CHCO* → CH* + CO* on Mo(110) | optB88-vdW//rev-vdW-DF2 (remark: not checked against measurements) | reaction energy E$_{rxn}$, non-interacting separate adsorbates: -0.26 eV